compound & symmetry & case & method & remark & result \\
\hline
Ti5Si3 & P63/mcm & random vacancies on the Si sublattice, 6.2 per 100 lattice sites, i.e. 17% of the Si sublattice, ferromagnetic initialization & r2SCAN on PBEsol geometries & some moments ended antiparallel, which may not be the lowest order; this functional tends to overestimate metals' moments; relaxed without spin & mean size of an atom's magnetic moment 0.12 μB; largest size of an atom's magnetic moment 1.04 μB \\
amorphous In-Ga-Zn oxide (In:Ga:Zn = 5:1:6) & - & In atom (with a share of the trapped electrons; neighbours O at 2.10, 2.10 and 2.19 Å; nearest metal In at 3.02 Å; 1.81 Å from the defect) at an O vacancy (charge 0; the missing O was bonded to 2 In and 2 Zn; nearest metals In at 1.8 Å, In at 1.9 Å, Zn at 2.0 Å, Zn at 2.6 Å and Ga at 3.7 Å) & HSE06 on r2SCAN geometries & such values missed their lab check, which had only other elements; a learned potential made the glass & quadrupole coupling C_Q of ¹¹⁵In -304 MHz; field-gradient asymmetry η 0.44 \\
SiO2 (amorphous, surface OH: 4.1 nm⁻²) & - & band of the bend of OH bonded to Si (mixed with the antisymmetric Si-O stretch of OH bonded to Si; the 2nd highest in wavenumber of 3 such; one mode per cell) at the reacting site after the step (O)2Hf(NEtMe)2* + H2O → (O)2Hf(NEtMe)(OH)* + HNEtMe (earlier: Hf(NEtMe)4 binds at O-H and loses NEtMe as HNEtMe, then the grafted group loses NEtMe as HNEtMe to another O-H), A_cell = 1.5 nm² & PBEsol & such values missed their lab check in r2SCAN+rVV10; one small patch, and a learned potential made the glass; the product may have lower forms & harmonic wavenumber 923 cm-1 \\
gaseous PMe2(NHtBu) & - & name: (tert-butylamino)dimethylphosphine & G0W0@ωB97X-D3(BJ)//ωB97X-D3(BJ) & - & binding energy of occupied level 13 (counted from the highest, with levels of like energy grouped) 18.7 eV \\
amorphous phase of In-Ga-Zn-O with 3:2:1 cation stoichiometry & - & O atom (bonded to 2 In and 1 Ga; to 2 In, 1 Ga and 1 Zn without the defect; 2.59 Å from the defect) at an O vacancy holding one H (charge -1; as H on metal; the missing O was bonded to 1 In, 1 Ga and 1 Zn; nearest metals In at 1.7 Å, Ga at 1.8 Å, Ga at 2.7 Å, Ga at 3.1 Å and In at 3.7 Å) & r2SCAN & not checked against measurements; a learned potential made the glass; metals trap two of the electrons, and in HSE06 such forms are almost never as stable as charge +1; includes a lasting rearrangement of the glass; without the cell's charged background, about 0.2 eV higher per unit of positive charge; with the core hole its sign may differ & initial-state O 1s binding-energy shift (relative to its element's mean in the defect-free film) -0.37 eV; initial-state O 1s binding-energy shift (relative to the same atom without the defect) -0.40 eV \\
reaction Rh(hfac)(CO)2* → Rh(CO)2* + hfac* on Rh(211) precovered with 5.6 CO per nm² & - & 1.78 nm² cell, hfac: hexafluoroacetylacetonate & harmonic transition-state theory on RPBE//rev-vdW-DF2 & the barrier may be too high, as the path starts above the reactants' lowest state; DFT didn't follow the whole path; may be too fast, as any rise to the separated fragments isn't counted; the reactant is unbound in this method, so this means little & log10 of the forward rate constant in s⁻¹ (200 °C) 0.8; log10 of the forward rate constant in s⁻¹ (300 °C) 3.0; log10 of the forward rate constant in s⁻¹ (400 °C) 4.6 \\
gas-phase reaction CH3CH2NH2 → CH2NH2 + CH3 & - & - & RPBE//PBE0-D3(BJ) & not checked against measurements & reaction enthalpy at 298 K 303.7 kJ/mol \\
cubic diamond (C) & - & Be(C)-Mg(C), lowest-energy configuration for each charge state & DD-r2SCAN & - & relaxation volume (charge -2, Fermi level at the valence band top) 11.2 Å³; relaxation volume (charge -2, Fermi level at the conduction band bottom) 9.5 Å³; slope of the formation energy with tensile biaxial strain in the (001) plane (charge -2, Fermi level at the valence band top) -588 meV/%; slope of the formation energy with tensile strain under uniaxial stress along [110] (charge -2, Fermi level at the valence band top, minimum over orientations) -372 meV/%; slope of the formation energy with tensile strain under uniaxial stress along [110] (charge -2, Fermi level at the valence band top, maximum over orientations) -210 meV/% \\